[r2SCAN] Ni4Co11 (P42/mnm): magnetisation = 1.65 T, spin polarisation at Fermi level = -70 %
[r2SCAN+rVV10] FeMnS2 (P-4m2): electron density of states mass = 0.71 m_e, effective density of conduction states at 300 K = 1.5e+19 per cm³, distance to the next conduction band of its spin = 0.55 eV, distance to the conduction bottom of the other spin = 0.34 eV, hole mass = 4.8 m_e, hole density of states mass = 9.2 m_e
[r2SCAN] Sn2ZnMgK4 (C2/m): calculated least direct gap = 0.72 eV, calculated band gap with spin-orbit coupling = 0.39 eV
[r2SCAN] PtRh6Ni (P4/mmm): colour CIELAB (L*) = 91, colour CIELAB (a*) = -1, colour CIELAB (b*) = 4, colour CIELAB (C*) = 4
[r2SCAN] L12 Ni3Ge (Pm-3m): interband ε2 (0.5 eV) = 24, interband ε2 (0.75 eV) = 40, interband ε2 (1 eV) = 67, interband ε2 (1.25 eV) = 84, interband ε2 (1.5 eV) = 57, interband ε2 (2 eV) = 27
[r2SCAN] Co2CrCa4C5 (C2/m): states at the Fermi level = 0.34 per eV per atom
[r2SCAN] Ca2Fe5B4 (Fmmm): mean Bader basin volume (Ca) = 12.3 Å³, mean Bader basin volume (Fe) = 12.6 Å³, mean Bader basin volume (B) = 11.2 Å³
[r2SCAN] Mg6ScY (P4/mmm): mean Bader basin volume (Y) = 23.2 Å³, mean Bader basin volume (Sc) = 19.1 Å³, mean Bader basin volume (Mg) = 25.1 Å³